crystal  case  functional  remark  length of the new H-O bond in the product [Å]  length of the new C-O bond in the product [Å]
methylated amorphous SiO2 (a model of SiOCH), with 2.8 Si-CH3 and 1.4 OH per nm²  reaction O-H* + acetone → O-(acetone·H)*, 1.45 nm² cell  r2SCAN+rVV10  one patch of a glass that a learned potential made; the slab may have a lower form  0.96  1.44